Compound  Symmetry  System  Theory  Remark  Result
S2Sb  #12  v_S center, atomic position 4i: 0.42, 0, 0.45  HSE06  -  charge-state transition level (0/2-) referenced to the VBM 1.23 eV; charge-state transition level (0/2-) under the CBM 0.49 eV
HfTiO4  P-1  neutral O vacancy, site 2i at 0.29 0.04 0.38, O-rich  r2SCAN  -  defect formation enthalpy ΔH_f 5.73 eV
SeTeZn2 (11-20)  #156  SeTeZn2-terminated, with SeTeZn2 beneath, from the bulk band edges  HSE06  -  ionization energy 5.51 eV
α-Si3N4  P31c  C on N's site, site 2a at 0 0 0.29, in the growth that favours it most  r2SCAN with HSE06 band edges  -  formation energy for E_F in the middle of the band gap 1.27 eV
Ti3Te4  C2/m  (20-1) surface, ending in Te over Te and Ti  r2SCAN+rVV10  -  vertical relaxation of surface tellurium (negative towards the centre of the slab) 0.05 angstrom
AlVO4  C2/m  Si on V's site  r2SCAN with HSE06 band edges  further charges may be stable  ZPL energy for electron capture by the 0 charge state 2.31 eV; lattice relaxation energy for electron capture by the 0 charge state 1.15 eV; mean phonon energy E_ph for capture of an electron by the 0 charge state 62 meV; Huang–Rhys factor S (lower bound, electron capture, q = 0) 18.7; classical ΔE_b for nonradiative electron capture at charge 0 0.29 eV; peak emission energy E_em for electron capture at charge 0 (if radiative) 1.15 eV
InP (indium(III) phosphide)  -  O_P-Cd_In  r2SCAN  -  pair binding energy for Cd_In (q = -1) + O_P (q = +1) -> (Cd_In–O_P) (q = 0) (positive if bound) 0.69 eV
tetragonal platinum monosulfide (100)  -  terminated by a half layer of PtS2, with Pt beneath, from the bulk band edges  HSE06  -  ionization energy 6.56 eV
low-temperature phase manganese bismuth (0001)  -  terminated by a half layer of Bi, with Mn beneath  r2SCAN  -  surface formation energy 0.80 J/m2
Cu(IO3)2 (copper iodate)  #11  (001) facet, terminated by 2 O, with I beneath  r2SCAN+rVV10  -  surface formation energy 0.32 J/m2
BaS4SnZn  #43  La_Ba center, crystallographic site 8a located at 0, 0, 0.0  DD-RSH-CAM  -  charge-state transition level (+/-) referenced to the VBM 3.16 eV; charge-state transition level (+/-) under the CBM 1.01 eV
Ag2P3  C2/m  S on P's site, site 8j at 0.17 0.38 0.68  HSE06  further charges may be stable  charge-state transition level (+/-) referenced to the VBM 0.92 eV; charge-state transition level (+/-) under the CBM 0.10 eV
Cr2(CN2)3  R-3c  (10-11) surface, ending in N over CN, from the bulk band edges  r2SCAN  -  CBM depth below vacuum 4.67 eV
BClO7Tm4  #14  Zr_Tm center, Wyckoff position 4e (0.07, 0.62, 0.41), at the chemical potential limit most favorable to the defect  r2SCAN with HSE06 band edges  -  formation energy (charge +1, Fermi level at VBM) -3.56 eV; formation energy (charge 0, Fermi level at VBM) 1.68 eV; formation energy (charge -1, Fermi level at VBM) 7.37 eV; formation energy (charge -2, Fermi level at VBM) 13.38 eV; formation energy (charge -3, Fermi level at VBM) 19.57 eV
Cu6Se8SnW  #216  self-trapped hole (STH)  r2SCAN  no self-trapped carrier was found  self-trapping energy 0.00 eV
MgMoTeO6 (magnesium telluromolybdate)  #18  H_i center, at the allowed chemical potentials that minimize its formation energy  r2SCAN+rVV10 with HSE06 band edges  -  formation energy for E_F in the middle of the band gap 0.34 eV
Ca3GeN3 (0001)  #148  terminated by 3 Ca, with GeN3 beneath, from the bulk band edges  HSE06  -  ionization energy 2.46 eV
HgS2Zn  #8  S_Zn center, crystallographic site 2a located at 0.49, 0, 0.48  r2SCAN with HSE06 band edges  further charges may be stable  ZPL energy for electron capture by the +1 charge state 0.87 eV; lattice relaxation energy for electron capture by the +1 charge state 0.40 eV; mean phonon energy E_ph for capture of an electron by the +1 charge state 22 meV; Huang–Rhys factor S (lower bound, electron capture, q = +1) 18.2; classical ΔE_b for nonradiative electron capture at charge +1 0.14 eV; peak emission energy E_em for electron capture at charge +1 (if radiative) 0.47 eV
Cs2CrO4 (caesium chromate)  #62  (100) facet, Cs-terminated, with O beneath, from the bulk band edges  HSE06  -  ionization energy 6.48 eV
Sr2Cu3O5  Immm  (001) surface, ending in Cu over O and, on the other side, ending in SrO over CuO  r2SCAN  -  filled surface-state level above E_v 0.16 eV; azimuthally averaged mean surface stress (tensile > 0) -0.1 N/m
C12H18Cu4I4N4  #2  -  r2SCAN+rVV10  -  E_exfol 21.2 meV/Å²; exfoliation energy E_exf 38 meV/atom; ionisation energy of the monolayer 3.64 eV; 1L electron affinity 1.65 eV
brannerite-type cadmium metavanadate  #12  Si_V center  r2SCAN with HSE06 band edges  -  ZPL energy for electron capture by the 0 charge state 2.43 eV; lattice relaxation energy for electron capture by the 0 charge state 0.99 eV; mean phonon energy E_ph for capture of an electron by the 0 charge state 60 meV; Huang–Rhys factor S (lower bound, electron capture, q = 0) 16.5; classical ΔE_b for nonradiative electron capture at charge 0 0.52 eV; peak emission energy E_em for electron capture at charge 0 (if radiative) 1.44 eV
Pb4(CO3)Cl6·H2O  P21/m  neutral Pb vacancy, site 2e at 0.25 0.25 0.99, Pb-rich  r2SCAN+rVV10  -  change in total magnetic moment 0.0 Bohr magnetons
CuYZn (001)  #12  YCu-terminated, with Zn beneath  r2SCAN  -  mean in-plane tensile surface stress 0.2 N/m
Ba2LaTaO6  P21/c  La vacancy  r2SCAN with HSE06 band edges  further charges may be stable  no. of unpaired electrons for defect charge +3 0.00; no. of unpaired electrons for defect charge +2 1; no. of unpaired electrons for defect charge -3 0.00
MoS8V3 (100)  #8  terminated by 2 S, with 2 V beneath  r2SCAN+rVV10  -  work function Φ 6.03 eV
Ca4Nb2O9 (10-3)  #14  O-terminated, with CaNb2O4 beneath, from the bulk band edges  HSE06  -  CBM depth below vacuum 1.90 eV
HgP14Pb  #62  C_P center, 4c (0.09, 0.25, 0.39)  r2SCAN with HSE06 band edges  further charges may be stable  charge-state transition level (0/-) referenced to the VBM 0.67 eV; charge-state transition level (0/-) under the CBM 1.37 eV
Ba2GeSb4S10  P42/mbc  Sn on Sb's site, site 8h at 0.13 0.41 0, in the growth that favours it most  r2SCAN+rVV10 with HSE06 band edges  further charges may be stable  formation energy (charge +1, Fermi level at VBM) 0.91 eV; formation energy (charge 0, Fermi level at VBM) 0.85 eV; formation energy (charge -1, Fermi level at VBM) 1.23 eV
K3NbSe4  Pnma  Ti on Nb's site  r2SCAN+rVV10 with HSE06 band edges  further charges may be stable  ZPL energy for electron capture by the 0 charge state 1.69 eV; lattice relaxation energy for electron capture by the 0 charge state 0.57 eV; mean phonon energy E_ph for capture of an electron by the 0 charge state 21 meV; Huang–Rhys factor S (lower bound, electron capture, q = 0) 27.1; classical ΔE_b for nonradiative electron capture at charge 0 0.55 eV; peak emission energy E_em for electron capture at charge 0 (if radiative) 1.12 eV
C15H10Cl2O  P-1  F on O's site  r2SCAN+rVV10 with HSE06 band edges  -  charge-state transition level (+/0) referenced to the VBM 1.06 eV; charge-state transition level (+/0) under the CBM 1.90 eV
Ge3PdSr (100)  #107  Ge3PdSr-terminated, with Ge3PdSr beneath  r2SCAN  -  surface formation energy 0.76 J/m2